{"compound": "ordered In0.5Ga0.5S", "space_group": "P-3m1", "system": "in the unit cell of InGaSe2", "method": "DFT (LDA)", "remark": "doubtful: the gap is so narrow that the bands may be inverted", "CBM effective mass [m0]": 0.12}
{"compound": "ordered Sn0.5Si0.5O2", "space_group": "P2", "method": "DFT-r2SCAN", "CBM effective mass [m0]": 0.49}
{"compound": "barium lead titanium oxide BaPbTi2O6", "space_group": "Pmm2", "system": "biaxially strained by +1.6% in the (010) plane", "method": "DFT-PBEsol", "remark": "doubtful", "CBM effective mass [m0]": 0.71}
{"compound": "ordered In0.6Al0.4P", "space_group": "R3m", "system": "biaxially strained by +1.2% in the (0001) plane", "method": "DFT-PBE", "CBM effective mass [m0]": 0.10}
{"compound": "ordered Mg0.125Zn0.875O", "space_group": "Pm", "system": "uniaxially strained by -1.6% along [010]", "method": "DFT-PBE", "CBM effective mass [m0]": 0.17}
{"compound": "quartz (silicon dioxide)", "space_group": "P3221", "method": "DFT-PBE", "CBM effective mass [m0]": 0.50, "experiment": "SiO2 (amorphous): electron mass 0.5 m_e (film, tunnelling effective mass, thermally grown thin oxide, Fowler-Nordheim tunnelling)"}
{"compound": "Pb2ZrSnO6", "space_group": "P4/mmm", "method": "DFT-PBEsol", "CBM effective mass [m0]": 0.27}
{"compound": "ordered Ga0.25Al0.75N", "space_group": "Cm", "system": "biaxially strained by +1% in the (001) plane", "method": "DFT-r2SCAN", "CBM effective mass [m0]": 0.28}